Computed values

DFT-PBE gives Mg2Pb3Se5 (I4/mmm) (under uniaxial strain of -0.8% in the [100] direction) an electron effective mass of 0.21 m0. DFT-PBEsol predicts that ZrHf3O8 (Immm) (on the lattice of ZrTi3O8) has an electron effective mass of 0.67 m0. PBEsol+U gives Be2Zn3Se2Te3 (R3m) an electron effective mass of 0.13 m0. DFT-PBE predicts that HfZrTiSiO8 (P2) (under biaxial strain of -1% in the (100) plane) has an electron effective mass of 1.06 m0. r²SCAN+rVV10 gives AlB2N2Sb (Cm) an electron effective mass of 0.38 m0. PBE+D3 gives B2NP (P-6m2) (under 1 GPa pressure) an electron effective mass of 0.10 m0. vdW-DF gives Sn2S3Se (Imm2) (uniaxially strained by +2.4% along [100], zero transverse strain) an electron effective mass of 0.43 m0. DFT-PBEsol predicts that HfGeO4 (P-4m2) has an electron effective mass of 0.25 m0. DFT (LDA) predicts that Na2CuClBr2 (P3m1) has an electron effective mass of 0.29 m0. DFT-PBEsol gives Ge2ZrSnO6 (R3m) (+2% equibiaxial strain in (10-10), other strain components zero) an electron effective mass of 0.79 m0. DFT (r2SCAN) predicts that ScSbO3 (R-3) has an electron effective mass of 0.78 m0. DFT-PBE predicts that GeSi7C8 (P3m1) (-1.5% uniaxial strain along [0001]) has an electron effective mass of 0.35 m0. DFT (r2SCAN) gives MnZrO3 (R-3) (using the MnTiO3 cell parameters) (remark: doubtful) an electron effective mass of 1.71 m0. PBE+D3 predicts that a two-dimensional (2D) nanosheet of CdPbO2 (-1% in-plane biaxial strain) has an electron effective mass of 0.80 m0. DFT (r2SCAN) predicts that GeSiN2O (P21) (under biaxial strain of +1.5% in the (100) plane) has an electron effective mass of 0.41 m0. r²SCAN+D3(BJ) predicts that ZrTiCl8 (P2) (remark: doubtful) has an electron effective mass of 5.64 m0. DFT-PBEsol predicts that orthorhombic CaTiO3 (+2% equibiaxial strain in (001), other strain components zero) has an electron effective mass of 0.70 m0. DFT-PBE predicts that Zn3S2Te (I-4m2) has an electron effective mass of 0.13 m0. DFT (LDA) gives YTaO4 (P-4m2) (remark: doubtful) an electron effective mass of 0.62 m0. rSCAN gives Ge4SSe2Te (Pm) (remark: doubtful) an electron effective mass of 0.25 m0. MS2 gives SnSiGe2O8 (P-1) an electron effective mass of 0.25 m0. r²SCAN+rVV10 predicts that Pb2ZnF6 (I4/mmm) (at 5 GPa) has an electron effective mass of 0.80 m0. DFT-PBEsol predicts that In2Ga3P5 (R3m) (under biaxial strain of -1.5% in the (0001) plane) has an electron effective mass of 0.09 m0. DFT-PBEsol gives Ba3Sn2O7 (I4/mmm) an electron effective mass of 0.36 m0.